Computed values

| Crystal | Symmetry | Theory | Result | expt. |
|---|---|---|---|---|
| cubic Laves phase ScAl2 | - | r2SCAN meta-GGA | ρ 3.05 g/cc; energy relative to competing phases -51 meV/atom; cohesive energy 4.27 eV/atom; density of states at the Fermi level 0.57 per eV per atom | density = 3.017 g/cm³ (X-ray density) |
| hexagonal CaScSbTe | P63mc, No. 186 | r2SCAN+rVV10 | ρ 4.83 g/cc; energy relative to competing phases 99 meV/atom; cohesive energy 4.36 eV/atom | - |
| B20 OsSi | - | r2SCAN meta-GGA | ρ 13.46 g/cc; energy relative to competing phases -2 meV/atom; cohesive energy 6.77 eV/atom | density = 13.71 g/cm³ (FeSi type) |
| rhombohedral Sr4Se3S | R-3m, No. 166 | r2SCAN+rVV10 | ρ 4.35 g/cc; energy relative to competing phases 4 meV/atom; cohesive energy 4.78 eV/atom | - |
| CuHg2AlS4 | I-4 | r2SCAN meta-GGA | ρ 5.90 g/cc; energy relative to competing phases 16 meV/atom; cohesive energy 3.12 eV/atom | - |
| delafossite AgFeO2 | R-3m | r2SCAN+U+rVV10 | ρ 6.59 g/cc; energy relative to competing phases -25 meV/atom | density = 6.39 g/cm³ (delafossite, single crystal, Berman balance in toluene) |
| orthorhombic palladium selenide Pd7Se4 | P21212, No. 18 | r2SCAN meta-GGA | ρ 9.11 g/cc; energy relative to competing phases -6 meV/atom; cohesive energy 3.83 eV/atom; density of states at the Fermi level 0.44 per eV per atom | density = 9.39 g/cm³ (annealed at 405 C) |
| Cu2InGaS4 | I-4 | r2SCAN meta-GGA | ρ 4.59 g/cc; energy relative to competing phases 4 meV/atom; cohesive energy 3.78 eV/atom | - |
| monoclinic barium molybdenum oxide Ba3MoO6 | P21/c, No. 14 | r2SCAN meta-GGA | ρ 5.94 g/cc; energy relative to competing phases 22 meV/atom; cohesive energy 5.65 eV/atom | - |
| perovskite SrSnO3 | Pnma, No. 62 | r2SCAN meta-GGA | ρ 6.37 g/cc; energy relative to competing phases -39 meV/atom; cohesive energy 5.20 eV/atom | density = 6.56 g/cm³ (orthorhombic, powder, X-ray density) |
| orthorhombic MnFe2Ga3 intermetallic | Cmmm, No. 65 | r2SCAN meta-GGA | ρ 7.86 g/cc; energy relative to competing phases 9 meV/atom; cohesive energy 3.67 eV/atom; density of states at the Fermi level 0.43 per eV per atom | - |
| Ba2In | Pnma | r2SCAN+rVV10 | ρ 5.01 g/cc; cohesive energy 2.80 eV/atom; density of states at the Fermi level 1.353 per eV per atom | - |
| hexagonal cadmium selenide CdSe | P63mc, No. 186 | r2SCAN meta-GGA | ρ 5.52 g/cc; energy relative to competing phases -417 meV/atom; cohesive energy 2.57 eV/atom | CdSe (hexagonal, class 6mm, P63mc): density = 5.68 g/cm³ |
| tetragonal perovskite PbTiO3 | - | r2SCAN+rVV10 | ρ 7.96 g/cc; energy relative to competing phases -40 meV/atom; cohesive energy 5.91 eV/atom | density = 7.9 g/cm³ (single crystal) |
| orthorhombic strontium calcium oxide Sr2CaO3 | Fddd, No. 70 | r2SCAN meta-GGA | ρ 4.55 g/cc; energy relative to competing phases 26 meV/atom; cohesive energy 5.39 eV/atom | - |
| triclinic silver cobalt fluoride AgCoF6 | P-1, No. 2 | r2SCAN+U | ρ 4.45 g/cc; energy relative to competing phases 15 meV/atom | - |
| AlB2-type ScB2 | - | r2SCAN meta-GGA | ρ 3.67 g/cc; energy relative to competing phases -463 meV/atom; cohesive energy 6.37 eV/atom; density of states at the Fermi level 0.28 per eV per atom | density = 3.67 g/cm³ (hexagonal) |
| Nd2ZnSi3 | Imm2 | r2SCAN meta-GGA | ρ 5.88 g/cc; energy relative to competing phases -19 meV/atom; density of states at the Fermi level 0.17 per eV per atom | - |
| orthorhombic KAuSn intermetallic | Pnma, No. 62 | r2SCAN meta-GGA | ρ 7.34 g/cc; energy relative to competing phases 29 meV/atom; cohesive energy 2.84 eV/atom; density of states at the Fermi level 0.27 per eV per atom | - |
| tetragonal RuSn2 intermetallic | I4/mcm, No. 140 | r2SCAN meta-GGA | ρ 9.58 g/cc; energy relative to competing phases 68 meV/atom; cohesive energy 4.37 eV/atom; density of states at the Fermi level 0.57 per eV per atom | - |
| Na2AsTe2 | P212121 | r2SCAN+rVV10 | ρ 4.26 g/cc; energy relative to competing phases 0 meV/atom; cohesive energy 2.75 eV/atom | - |
| orthorhombic GdCu2 intermetallic | Imma, No. 74 | r2SCAN meta-GGA | ρ 8.77 g/cc; energy relative to competing phases -15 meV/atom; cohesive energy 4.14 eV/atom; density of states at the Fermi level 0.54 per eV per atom | - |
| monoclinic SbTeSe4 | P2/m, No. 10 | vdW-DF-cx | ρ 5.96 g/cc; energy relative to competing phases 33 meV/atom; density of states at the Fermi level 0.34 per eV per atom | - |
| AgOF | P21/c | r2SCAN meta-GGA | ρ 5.91 g/cc; energy relative to competing phases 214 meV/atom; cohesive energy 2.76 eV/atom | - |
| CaCu2Ga3 | P6/mmm | r2SCAN meta-GGA | ρ 6.30 g/cc; energy relative to competing phases 18 meV/atom; cohesive energy 3.41 eV/atom; density of states at the Fermi level 0.24 per eV per atom | - |
| orthorhombic SiNCl | Pca21, No. 29 | optB86b-vdW | ρ 2.43 g/cc; energy relative to competing phases -11 meV/atom | - |
| Mn5Ni8Sn3 | Pm-3m | r2SCAN meta-GGA | ρ 8.54 g/cc; energy relative to competing phases 33 meV/atom; cohesive energy 4.18 eV/atom; density of states at the Fermi level 0.67 per eV per atom | - |
| tetragonal ErFe8Al4 intermetallic | I4/mmm, No. 139 | r2SCAN meta-GGA | ρ 6.64 g/cc; energy relative to competing phases 70 meV/atom; density of states at the Fermi level 0.59 per eV per atom | - |
| cubic TaMn3Ni12 intermetallic | Im-3m, No. 229 | r2SCAN meta-GGA | ρ 9.55 g/cc; energy relative to competing phases 12 meV/atom; cohesive energy 4.82 eV/atom; density of states at the Fermi level 0.65 per eV per atom | - |
| triclinic tin vanadium oxide SnV3O8 | P1, No. 1 | r2SCAN+U | ρ 5.34 g/cc; energy relative to competing phases 32 meV/atom | - |
| triclinic Ge2Te3 | P-1, No. 2 | r2SCAN+rVV10 | ρ 5.05 g/cc; energy relative to competing phases 42 meV/atom; cohesive energy 3.14 eV/atom | - |
| Ca3Pt7B2 | R-3m | r2SCAN meta-GGA | ρ 12.65 g/cc; energy relative to competing phases -39 meV/atom; cohesive energy 5.78 eV/atom; density of states at the Fermi level 0.19 per eV per atom | - |